{"formula": "IrAgK2Cl6", "sg": "P-3m1, #164", "xc": "DFT-PBEsol", "lowest optical phonon at the zone centre (negative if imaginary) [cm⁻¹]": -29.20, "mean electronic relative permittivity": 3.184, "long-wavelength refractive index (mean over directions)": 1.784}
{"formula": "SrRu2O6", "sg": "P-31m", "xc": "rev-vdW-DF2", "lowest optical phonon at the zone centre (negative if imaginary) [cm⁻¹]": 104.1}
{"formula": "cadmium metastannate (CdSnO3)", "sg": "R3c, #161", "xc": "DFT-PBEsol", "lowest optical phonon at the zone centre (negative if imaginary) [cm⁻¹]": 93.37}
{"formula": "scandium dioxide (ScO2)", "sg": "P-1, #2", "case": "+3% [001] uniaxial strain", "xc": "DFT-r2SCAN", "lowest optical phonon at the zone centre (negative if imaginary) [cm⁻¹]": 70.88}
{"formula": "RhRbS2", "sg": "P-3m1, #164", "xc": "r2SCAN+D3(BJ)-ATM", "lowest optical phonon at the zone centre (negative if imaginary) [cm⁻¹]": 77.95, "mean electronic relative permittivity": 8.503, "long-wavelength refractive index (mean over directions)": 2.916}
{"formula": "gamma-molybdenum monocarbide", "sg": "P-6m2, #187", "case": "(10-10)-plane biaxial strain: +3%, cell clamped out of plane", "xc": "PET-OMAD-S (machine-learned potential)", "lowest optical phonon at the zone centre (negative if imaginary) [cm⁻¹]": 491.7}
{"formula": "MgTiRuIr", "sg": "F-43m", "case": "+2% biaxial strain in the (111) plane, other dimensions held", "xc": "DFT-PBEsol", "lowest optical phonon at the zone centre (negative if imaginary) [cm⁻¹]": 145.4}
{"formula": "HfLiCsF6", "sg": "P312, #149", "xc": "DFT-PBEsol", "lowest optical phonon at the zone centre (negative if imaginary) [cm⁻¹]": 44.88, "mean electronic relative permittivity": 2.050, "long-wavelength refractive index (mean over directions)": 1.432, "birefringence (extraordinary less ordinary index)": 0.000}
{"formula": "NbMoNiAl", "sg": "F-43m", "xc": "DFT-r2SCAN", "lowest optical phonon at the zone centre (negative if imaginary) [cm⁻¹]": 184.6}
{"formula": "RhAu2Fe", "sg": "I-4m2, #119", "case": "at a pressure of 4 GPa", "xc": "DFT-PBEsol", "lowest optical phonon at the zone centre (negative if imaginary) [cm⁻¹]": 124.5}
{"formula": "Ga3AlNAs3", "sg": "Cm", "xc": "DFT-r2SCAN", "lowest optical phonon at the zone centre (negative if imaginary) [cm⁻¹]": 51.55}
{"formula": "Cu3Au-type Pt3Cr", "case": "(001) biaxial strain, ε = +0.75%", "xc": "BEEF-vdW", "lowest optical phonon at the zone centre (negative if imaginary) [cm⁻¹]": 108.7}
{"formula": "HfIrCu", "sg": "Cmcm", "case": "-2.25% biaxial strain in the (010) plane, other dimensions held", "xc": "PET-MAD-S 1.6 (machine-learned potential)", "lowest optical phonon at the zone centre (negative if imaginary) [cm⁻¹]": 96.38}
{"formula": "CuTi2B2", "sg": "P4/mbm, #127", "xc": "SevenNet-0 (machine-learned potential)", "lowest optical phonon at the zone centre (negative if imaginary) [cm⁻¹]": 148.5}
{"formula": "MnTa2", "sg": "P21/m, #11", "xc": "HISS", "lowest optical phonon at the zone centre (negative if imaginary) [cm⁻¹]": 78.46}
{"formula": "Rh2BaAs", "sg": "R-3m, #166", "case": "with the lattice vectors of BaRh2Sb", "xc": "DFT-PBEsol", "lowest optical phonon at the zone centre (negative if imaginary) [cm⁻¹]": 41.60}
{"formula": "Ga2NP", "sg": "P3m1, #156", "xc": "BEEF-vdW", "lowest optical phonon at the zone centre (negative if imaginary) [cm⁻¹]": 57.55}
{"formula": "Co2RuNb", "sg": "P4/mmm, #123", "case": "under +4.5% shear between [001] and [110]", "xc": "DFT-PBEsol", "lowest optical phonon at the zone centre (negative if imaginary) [cm⁻¹]": 155.6}
{"formula": "InHgBi2As2", "sg": "Pm", "xc": "DFT-r2SCAN", "lowest optical phonon at the zone centre (negative if imaginary) [cm⁻¹]": 41.06}
{"formula": "Zr3VO", "sg": "Pm-3m", "xc": "DFT-r2SCAN", "lowest optical phonon at the zone centre (negative if imaginary) [cm⁻¹]": 154.4}
{"formula": "AlCuMo2", "sg": "P4/mmm, #123", "case": "with the lattice vectors of Ti2CuAl", "xc": "HSE03", "lowest optical phonon at the zone centre (negative if imaginary) [cm⁻¹]": 121.8}
{"formula": "SnCa6O8", "sg": "Fm-3m, #225", "xc": "PET-OMAD-S (machine-learned potential)", "lowest optical phonon at the zone centre (negative if imaginary) [cm⁻¹]": 124.7, "mean lattice thermal conductivity at 300 K [W/(m K)]": 6.921, "mean lattice thermal conductivity at 300 K with a single isotope of each element [W/(m K)]": 6.997}
{"formula": "Zn6CuHf", "sg": "P4/mmm, #123", "xc": "HISS", "lowest optical phonon at the zone centre (negative if imaginary) [cm⁻¹]": 57.18}
{"formula": "TiAuZnAl", "sg": "Pmmm", "xc": "DFT-PBEsol", "lowest optical phonon at the zone centre (negative if imaginary) [cm⁻¹]": 96.70}